SevenNet-l3i5 (machine-learned potential) gives a neutral Ni vacancy defect (Va(Ni)) in orthorhombic VRuCoNi (space group Pmmm) (32-atom host supercell, chemical potentials taken from the elemental phases) an E_form of 1.58 eV.
HSE06 hybrid DFT gives a neutral Zn-on-Ga antisite in ZnGaNO (space group Pmc21) (32-atom cell, from the pure elements) (remark: doubtful: it includes the strain energy of another functional's geometry) an E_form of 3.18 eV.
r2SCAN+rVV10 gives neutral antisite vanadium on the Li sublattice (site 5 of 5) in monoclinic Li3VF6 (60-atom host supercell, chemical potentials taken from the elemental phases) an E_form of 1.91 eV.
PET-OMat-S (machine-learned potential) gives a neutral W vacancy defect (VW) (next to 4 Mo and 4 W) in tetragonal NbW3Mo2 (space group P4/mmm) (24-atom host supercell, chemical potentials taken from the elemental phases) an E_form of 3.87 eV.
DFT (PBEsol) gives neutral antisite Ag on the Sn sublattice (AgSn) (next to 2 Ag and 5 Au) in orthorhombic Au7AgIn6Sn2 (space group Pmm2) (32-atom host supercell, chemical potentials taken from the elemental phases) an E_form of 0.39 eV.
HSE06 hybrid DFT predicts that neutral antisite Sn on the Bi sublattice (SnBi) in tetragonal La3Sn4Bi (space group I4/mcm) (32-atom host supercell, chemical potentials taken from the elemental phases) (remark: doubtful: it includes the strain energy of another functional's geometry) has an E_form of 0.40 eV.
r2SCAN meta-GGA predicts that a neutral Te-on-Si antisite in Y4SiPTe2 (space group P2/m) (32-atom cell, from the pure elements) has an E_form of -1.08 eV.
r2SCAN+SOC predicts that a neutral La vacancy defect (VLa) (site 1 of 2) in monoclinic Ca3La3Pd4 (space group C2) (30-atom host supercell, chemical potentials taken from the elemental phases) (remark: doubtful: it includes the strain energy of another functional's geometry) has an E_form of 2.40 eV.
r2SCAN-L predicts that a neutral C vacancy in Si3C (space group P-3m1) (32-atom cell, Si-rich) has an E_form of 0.86 eV.
DFT (PBEsol) gives a neutral Ag vacancy defect (VAg) (4-fold site) in orthorhombic Ag2CoAlF7 (space group Imma) (44-atom host supercell, chemical potentials taken from the elemental phases) an E_form of -0.90 eV.
HSE06 hybrid DFT gives a neutral Zr vacancy defect (VZr) in hexagonal HfZrN2 (space group P-6m2) (48-atom host supercell, chemical potentials taken from the elemental phases) (remark: doubtful: it includes the strain energy of another functional's geometry) an E_form of 4.25 eV.
DFT-LDA gives a neutral Te-on-Hg antisite in HgZn2Te3 (space group Cm) (30-atom cell, from the pure elements) (remark: doubtful: it includes the strain energy of another functional's geometry) an E_form of 1.66 eV.
DFT-LDA predicts that a neutral Ge vacancy defect (VGe) in orthorhombic PdGeS (space group Pca21) (24-atom host supercell, chemical potentials taken from the elemental phases) (remark: doubtful: it includes the strain energy of another functional's geometry) has an E_form of 3.44 eV.
r2SCAN meta-GGA predicts that a neutral Mo vacancy in Mo2RhPt (space group P4/mmm) (32-atom cell, from the pure elements) has an E_form of 2.16 eV.
r2SCAN meta-GGA gives neutral antisite Rh on the Mn sublattice (RhMn) in tetragonal ZrMnRh2 (space group P4/mmm) (32-atom host supercell, chemical potentials taken from the elemental phases) (remark: not the ground state) an E_form of 0.59 eV.
r2SCAN+D4 gives a neutral P vacancy defect (VP) in orthorhombic In3GaP2As2 (space group Fmm2) (32-atom host supercell, chemical potentials taken from the elemental phases) (remark: doubtful: it includes the strain energy of another functional's geometry) an E_form of 2.92 eV.
HSE06 hybrid DFT gives a neutral Ti vacancy (12-fold site) in Ti5Co (space group P63/mmc) (36-atom cell, Ti-rich) (remark: doubtful: it includes the strain energy of another functional's geometry) an E_form of 1.66 eV.
DFT (PBEsol) predicts that a neutral Te vacancy (next to 1 Cd and 3 Zn) in Cd3Zn3S4Te2 (space group Cm) (36-atom cell, from the pure elements) has an E_form of 1.93 eV.
DFT (PBEsol) gives a neutral As vacancy (site 1 of 2) in RbKPb2As2 (space group P3m1) (24-atom cell, from the pure elements) an E_form of 1.26 eV.
HSE06 hybrid DFT predicts that neutral antisite Zr on the Cu sublattice (ZrCu) (site 1 of 3) in rhombohedral YZr2Cu9 (space group R-3m) (36-atom host supercell, chemical potentials taken from the elemental phases) (remark: doubtful: it includes the strain energy of another functional's geometry) has an E_form of 1.28 eV.
r2SCAN meta-GGA gives a neutral F vacancy defect (VF) (site 3 of 3) in monoclinic CuZnF5 (space group C2/c) (28-atom host supercell, chemical potentials taken from the elemental phases) (remark: not the ground state) an E_form of 1.73 eV.
PET-OMat-S (machine-learned potential) predicts that a neutral Na vacancy defect (VNa) in trigonal NaFeAlH6 (space group P312) (72-atom host supercell, chemical potentials taken from the elemental phases) has an E_form of 1.06 eV.
r2SCAN+D3(BJ)-ATM predicts that a neutral S vacancy (site 4 of 7) in W3VS7Te (space group P3m1) (36-atom cell, from the pure elements) has an E_form of 3.66 eV.
DFT (PBEsol) predicts that a neutral Zn vacancy defect (VZn) (site 2 of 5) in monoclinic CdZn5O6 (space group Cm) (24-atom host supercell, chemical potentials taken from the elemental phases) has an E_form of 5.31 eV.